First-principles data

At the r²SCAN+rVV10 level, brookite TiO2(111) (Pbca, free-standing slab, 2 cation layers) (orientation given in the axes of a 9.2 × 5.4 × 5.1 Å cell, both faces clean) (remark: not checked against measurements; these methods wrongly put other TiO2 phases below rutile) shows an energy relative to the bulk rutile (P42/mnm) phase of 679.9 meV per cation and an energy of the crystal that it was cut from relative to the bulk rutile (P42/mnm) phase of -15.8 meV per cation.